Simulation summary

1. hexagonal ordered MnSb0.5As0.5 (P-6m2): DFT-r2SCAN near-Fermi-level density of states (DOS, window half-width ≈ 0.2 eV) 0.470 states/eV per atom, average band velocity magnitude at E_F 5.318 10⁵ m/s, spin polarisation near the Fermi level -1.63 %, largest local spin magnetic moment μ_spin 3.616 Bohr magnetons
2. ZrTa5C6 (P-3m1), -1% biaxial strain in the (0001) plane: DFT-PBE volume per atom 11.3 Å^3/atom
3. tetragonal YSc4InN6 (P4mm): DFT-PBEsol unit cell dimension a 3.234 Å, lattice constant c 13.78 Å, crystal density 5.389 g/cc, avg. NN distance r_NN 2.216 Å
4. trigonal AuBiTe2 (P3m1): MACE-MPA-0 (machine-learned potential) (remark: without LO-TO splitting) highest Γ-point phonon frequency 128 cm-1
5. NiCo2S4 (C2/m): DFT-PBE near-Fermi-level density of states (DOS, window half-width ≈ 0.2 eV) 0.600 states/eV per atom
6. orthorhombic HfWC (Pnma): MACE-MPA-0 (machine-learned potential) (remark: without LO-TO splitting) highest Γ-point phonon frequency 554 cm-1
7. orthorhombic PbSO4 (Pmn21): PW91 (remark: doubtful) harmonic mean of the directional hole effective masses 0.733 m0
8. corundum-type V2O3 (R-3c), -1.5% uniaxial strain along [0001]: DFT-PBE strain averaged over the two transverse directions 0.578 %